Formula	System	Method	Mean binding energy of the H [eV]	Swelling with the H, against the emptied crystal [%]	Energy above rivals with all the H removed [meV per atom]	Size of the swelling with its H [%]
dhcp FeH	element: H	r2SCAN meta-GGA	-0.01	12.3	131	12.32